At the DFT (r2SCAN) level, Mg<sub>3</sub>NiRh<sub>2</sub>Sn<sub>3</sub> (P-62m) shows a 450 nm reflectance of 44 %, a 550 nm reflectance of 45 %, a 633 nm reflectance of 61 % and a 650 nm reflectance of 63 %. At the DFT (r2SCAN) level, Zr<sub>2</sub>Ru<sub>5</sub>SiB<sub>2</sub> (P4/mbm) shows a 450 nm reflectance of 49 %, a 550 nm reflectance of 48 %, a 633 nm reflectance of 49 % and a 650 nm reflectance of 50 %.